DFT results

Ga-Zn-O in the amorphous phase (Ga:Zn at. ratio 5:1), Ga atom (bonded to 4 O; 3.65 Å from the defect) at interstitial H (charge +1; as a hydroxyl; nearest metals Ga at 2.3 Å, Zn at 2.3 Å, Ga at 2.7 Å, Ga at 3.0 Å and Ga at 3.6 Å)
functional: HSE06 on r²SCAN geometries
remark: such values missed their lab check; a learned potential made the glass; the sign means little, as η is near 1
nuclear quadrupole coupling constant C_Q of ⁷¹Ga: 21.0 MHz

In-Ga-O in the amorphous phase (In:Ga at. ratio 1:2), Ga atom (bonded to 5 O at 1.88 to 2.06 Å), quenched structure 5, no defects
functional: r²SCAN
remark: such values missed their lab check; a learned potential made the glass
nuclear quadrupole coupling constant C_Q of ⁷¹Ga: 7.8 MHz
electric-field-gradient (EFG) asymmetry η: 0.66

amorphous Ga2O3, Ga atom (bonded to 6 O; to 5 O without the defect; 3.60 Å from the defect) at an O vacancy (charge +2; the missing O was bonded to 3 Ga; nearest metals Ga at 1.9 Å, Ga at 1.9 Å, Ga at 2.0 Å, Ga at 3.1 Å and Ga at 3.2 Å)
functional: HSE06 on r²SCAN geometries
remark: such values missed their lab check; a learned potential made the glass; the sign means little, as η is near 1
nuclear quadrupole coupling constant C_Q of ⁷¹Ga: -19.8 MHz

In-Ga-O in the amorphous phase (In:Ga at. ratio 1:5), Ga atom (bonded to 5 O at 1.86 to 2.10 Å), quenched structure 5, no defects
functional: HSE06 on r²SCAN geometries
remark: such values missed their lab check; a learned potential made the glass
nuclear quadrupole coupling constant C_Q of ⁷¹Ga: -13.6 MHz

amorphous In-Ga-Zn-O (In:Ga:Zn = 3:2:1), Ga atom (with a share of the trapped electrons; neighbours O at 1.85, 1.94, 2.00 and 2.08 Å; nearest metal In at 2.89 Å; 1.77 Å from the defect) at an O vacancy (charge 0; the missing O was bonded to 2 In, 1 Ga and 1 Zn; nearest metals In at 1.7 Å, Ga at 1.8 Å, Zn at 2.2 Å, In at 2.4 Å and In at 3.4 Å)
functional: r²SCAN
remark: such values missed their lab check; a learned potential made the glass
nuclear quadrupole coupling constant C_Q of ⁷¹Ga: -15.4 MHz
electric-field-gradient (EFG) asymmetry η: 0.52

amorphous In-Ga-Zn-O (In:Ga:Zn = 1:4:1), Ga atom (bonded to 4 O; 2.69 Å from the defect) at an O vacancy holding two H (charge +2; as one H on metal and a hydroxyl; the missing O was bonded to 3 Ga and 1 Zn; nearest metals Ga at 1.8 Å, Ga at 2.0 Å, Ga at 2.4 Å, Zn at 2.7 Å and Ga at 3.5 Å)
functional: LAK on r²SCAN geometries
remark: such values missed their lab check; a learned potential made the glass
nuclear quadrupole coupling constant C_Q of ⁷¹Ga: 8.9 MHz

amorphous Ga-Zn oxide (Ga:Zn = 2:1), Ga atom (bonded to 6 O; to 4 O without the defect; 2.66 Å from the defect) at interstitial H (charge -1; as a hydroxyl; nearest metals Ga at 2.5 Å, Ga at 2.7 Å, Ga at 3.1 Å, Ga at 3.3 Å and Ga at 3.3 Å)
functional: r²SCAN
remark: such values missed their lab check; a learned potential made the glass; metals trap two of the electrons; includes a lasting rearrangement of the glass
nuclear quadrupole coupling constant C_Q of ⁷¹Ga: -21.2 MHz
electric-field-gradient (EFG) asymmetry η: 0.54

Ga-Zn-O in the amorphous phase (Ga:Zn at. ratio 1:1), Ga atom (bonded to 5 O; 3.49 Å from the defect) at interstitial H (charge -1; as H on metal; nearest metals Ga at 1.6 Å, Zn at 2.1 Å, Ga at 2.9 Å, Zn at 3.0 Å and Zn at 3.3 Å)
functional: LAK on r²SCAN geometries
remark: such values missed their lab check; a learned potential made the glass; usually not the lowest form at this charge
nuclear quadrupole coupling constant C_Q of ⁷¹Ga: 20.0 MHz

amorphous In-Ga-Zn-O (In:Ga:Zn = 5:1:3), Ga atom (neighbours O at 1.80, 1.85, 1.87 and 1.89 Å; nearest metal Ga at 3.25 Å; 2.45 Å from the defect) at interstitial H (charge +1; as a hydroxyl; nearest metals In at 2.5 Å, Ga at 2.5 Å, Zn at 2.9 Å, In at 2.9 Å and In at 3.1 Å)
functional: HSE06 on r²SCAN geometries
remark: such values missed their lab check; a learned potential made the glass; includes a lasting rearrangement of the glass
nuclear quadrupole coupling constant C_Q of ⁷¹Ga: -16.2 MHz
electric-field-gradient (EFG) asymmetry η: 0.64

amorphous In-Ga-Zn-O (In:Ga:Zn = 1:2:1), Ga atom (bonded to 5 O; 3.27 Å from the defect) at an O vacancy holding one H (charge -1; as H on metal; the missing O was bonded to 2 In, 1 Ga and 1 Zn; nearest metals Zn at 1.9 Å, In at 2.3 Å, In at 2.3 Å, Ga at 2.5 Å and In at 3.4 Å)
functional: r²SCAN
remark: such values missed their lab check; a learned potential made the glass; it may ionize in a larger cell; metals trap two of the electrons, and in HSE06 such forms are almost never as stable as charge +1
nuclear quadrupole coupling constant C_Q of ⁷¹Ga: 14.9 MHz
electric-field-gradient (EFG) asymmetry η: 0.63

amorphous In-Ga-Zn-O (In:Ga:Zn = 1:3:6), Ga atom (bonded to 5 O; 3.52 Å from the defect) at an O vacancy with one H 3.6 Å away (charge -1; as H on metal; the missing O was bonded to 4 Zn; the metals nearest to the vacant site are Zn at 1.6 Å, In at 1.6 Å, Zn at 1.9 Å, Zn at 3.3 Å and Zn at 3.5 Å)
functional: r²SCAN
remark: such values missed their lab check; a learned potential made the glass; metals trap two of the electrons, and in HSE06 such forms are almost never as stable as charge +1
nuclear quadrupole coupling constant C_Q of ⁷¹Ga: 9.6 MHz
electric-field-gradient (EFG) asymmetry η: 0.66

underdense amorphous InGaZnO4 of density 5.24 g/cm³, Ga atom (bonded to 5 O; to 4 O without the defect; 2.76 Å from the defect) at an O vacancy holding one H (charge -1; as H on metal; the missing O was bonded to 2 In and 1 Zn; nearest metals In at 1.5 Å, In at 1.8 Å, Zn at 2.1 Å, Ga at 3.3 Å and Zn at 3.5 Å)
functional: HSE06 on r²SCAN geometries
remark: such values missed their lab check; a learned potential made the glass; it may ionize in a larger cell; metals trap two of the electrons, and in HSE06 such forms are almost never as stable as charge +1
nuclear quadrupole coupling constant C_Q of ⁷¹Ga: -22.9 MHz